Calculated properties

[r²SCAN] amorphous InGaZnO4 generated with a cooling rate of 3 K/ps, O atom (bonded to 1 In, 1 Ga and 1 Zn; 3.92 Å from the defect) at an O vacancy (charge 0; the missing O was bonded to 2 Ga and 1 Zn; nearest metals Ga at 1.4 Å, Zn at 1.4 Å, Ga at 2.1 Å, Zn at 3.5 Å and Zn at 3.6 Å) (remark: not checked against measurements; a learned potential made the glass; with the core hole its sign may differ): initial-state O 1s binding energy relative to the average for oxygen in the defect-free film = -0.15 eV, initial-state oxygen 1s core-electron binding energy minus that of the same atom without the defect = -0.19 eV